Calculated properties

Within r2SCAN shifted to the HSE06 gap, tetragonal CaMnPH [P4/nmm, #129] is found to have a long-wavelength refractive index of 2.96, a high-frequency dielectric constant ε<sub>∞</sub> of 8.77, a refractive index at a wavelength of 589 nm of 3.50, a zero-frequency electronic birefringence Δn(0) of 0.200, a double refraction for 589 nm light of 0.477 and a direct absorption edge (α = 1 μm⁻¹) of 1.61 eV.

monoclinic NaCuTiSe<sub>3</sub> [P2<sub>1</sub>/m, #11] was studied in r2SCAN shifted to the HSE06 gap, where its calculated onset energy in excess of the band gap E<sub>g</sub> equals 0.20 eV, its direct absorption edge (α = 10 μm⁻¹) equals 1.48 eV, its direct-transition absorption coefficient α(589 nm) equals 26 per μm and its maximum theoretical PV efficiency for a 0.5-micrometer-thick absorber (direct absorption only) equals 18.3 %.

tetragonal LaPuPd<sub>2</sub>As<sub>2</sub>O<sub>2</sub> [P4mm, #99] was studied in r²SCAN, where its mean atoms-in-molecules (AIM) charge on La equals 1.99 e, its mean atoms-in-molecules (AIM) charge on Pu equals 1.97 e, its mean atoms-in-molecules (AIM) charge on Pd equals -0.25 e, its mean atoms-in-molecules (AIM) charge on As equals -0.39 e and its mean atoms-in-molecules (AIM) charge on O equals -1.34 e.

Within r2SCAN+rVV10, monoclinic AgPSe<sub>3</sub> [P2<sub>1</sub>/c, #14] is found to have a ħω_p of 1.10 eV, a √⟨v_F²⟩ of 2.63 ×10⁵ m/s, a ρ·λ of 116 ×10⁻¹⁶ Ω m², a lowest plasma frequency ω<sub>p</sub> of 0.47 eV, a maximum Drude plasma frequency of 1.44 eV and a resistivity–mean free path product along the best axis of 72.0 ×10⁻¹⁶ Ω m².